First-principles data

Task: estimate the RPBE result for host-atom diffusion along the Σ9 (221)[1-10] symmetric tilt CSL boundary in Ag (fcc) (remark: the same calculation in r2SCAN missed its lab check).
Answer: migration barrier of the Ag vacancy (along [1-10]) 0.17 eV, migration barrier of the Ag vacancy (along [11-4]) 0.17 eV and migration barrier of the Ag self-interstitial (along [1-10]) 0.29 eV